First-principles data

Task: estimate the hybrid DFT (HSE06) result for a C dangling bond (backed by three Si, a C adatom over a second-layer C) with N in place of the C near the interface of SiO2 on the polar faces of 4H-SiC (in a-SiO$_2$ 0.4 Å from interface 1, the Si-face 4H-SiC(0001)/a-SiO$_2$ interface) (remark: one site in one model; a metastable level; includes a wider rearrangement of the stack; the carrier is trapped on other atoms nearby; this method missed its lab check).
Answer: trap energy E$_T$ − E$_V$ for the 0/-1 transition, with E$_V$ of 4H-SiC 2.08 eV